First-principles data

hexagonal Ni6Si2B (space group P-62m, no. 189), (11-21) face by r2SCAN meta-GGA (remark: on the NiB side of (11−21), nearest to Ni) -> r2SCAN E_act for H2_ads dissociation 0.01 eV, DFT-r2SCAN transition-state energy for bond cleavage in H2 -0.64 eV, r2SCAN dissociative adsorption energy of H2 (adjacent fragments) -1.29 eV